Computed values

ferroelectric orthorhombic ZrO₂, C at the Zr position by DD-RSH-CAM → distance from the C atom to its nearest neighbour, O (charge +4) 1.22 Å, displacement of the C atom from the lattice site (charge +4) 1.17 Å, distance from the C atom to its nearest neighbour, O (charge +3) 1.26 Å, displacement of the C atom from the lattice site (charge +3) 1.32 Å, distance from the C atom to its nearest neighbour, O (charge +2) 1.26 Å, displacement of the C atom from the lattice site (charge +2) 1.34 Å
a-Ga-Zn-O (cation ratio Ga:Zn = 5:1), Ga atom (neighbours O at 1.86, 1.87 and 1.91 Å; H at 2.18 Å; nearest metal Ga at 3.07 Å; 1.7 Å from the defect) with the most spin in its sphere at an O vacancy holding one H (charge 0; as H on metal; the missing O was bonded to 3 Ga; nearest metals Ga at 1.7 Å, Ga at 1.8 Å, Ga at 2.0 Å, Ga at 3.2 Å and Ga at 3.5 Å) by r²SCAN (remark: not checked against measurements; a learned potential made the glass; this method's Ga and In couplings were 30 to 70% too small in two measured radicals; the isotropic part lacks core polarization; this form is never the stable one in HSE06) → isotropic ⁶⁹Ga hyperfine coupling 2352 MHz, principal ⁶⁹Ga hyperfine value (smallest in size) 2296 MHz, principal ⁶⁹Ga hyperfine value (middle in size) 2297 MHz, principal ⁶⁹Ga hyperfine value (largest in size) 2464 MHz
clean Si(100)-p(2×2) with buckled dimers, surface Si atom (bonded to 4 Si, and to Al of the adsorbate; 1.7 Å below the adsorbate-free surface's top heavy atom) beside intact adsorbed AlHMe2, coverage 0.85 per nm² by PBEsol ΔSCF on r2SCAN+rVV10 geometries (remark: its lab check passed, but had no case like this; at best metastable, as a reacted form is lower) → core-level Si 2p3/2 binding energy (from the vacuum level of the adsorbate-free surface, calibrated to one measured line) 104.69 eV, core-level Si 2p3/2 binding-energy shift (relative to the substrate's own line) 0.35 eV
the Σ11 (332)[1-10] symmetric tilt grain boundary in rock-salt TiC by r²SCAN → shortest C-C distance 1.34 Å, shortest C-Ti distance 2.00 Å, shortest Ti-Ti distance 2.86 Å